crystal  symmetry  system  method  remark  top zone-centre optical mode [1/cm]
Na2HgSiS4  I-42m  -  r2SCAN  without LO-TO splitting  528
MgZnS2  R3m  -  PBEsol  without LO-TO splitting  362
B2 AuMg  Pm-3m, no. 221  (001) plane strained biaxially by +2.25%, remaining dimensions unchanged  WC  without LO-TO splitting  196
Mg5ZnO6  P-6m2  at 8 GPa  PBEsol  without LO-TO splitting  651
RaMgPH  P3m1, no. 156  -  HSE06  without LO-TO splitting  1017
TlK2InCl4  P2/m, no. 10  -  PET-OMAD-S (machine-learned potential)  without LO-TO splitting  148
Ga4Te3Se3  P1, no. 1  at a pressure of 8 GPa  r2SCAN  without LO-TO splitting  299
LuHfSbO6  P312, no. 149  at the lattice parameters of LaHfSbO6  r2SCAN  without LO-TO splitting  606
PbCdBr2I2  C2/m, no. 12  sheared by +3.38% between the [010] and [001] axes  rVV10  without LO-TO splitting  129
HfV2Al4  I4/mmm  -  r2SCAN  without LO-TO splitting  422
HfTaGe4  C2/m, no. 12  -  PBEsol  without LO-TO splitting  200
NbAu  Pmma  -  SevenNet-0 (machine-learned potential)  without LO-TO splitting  177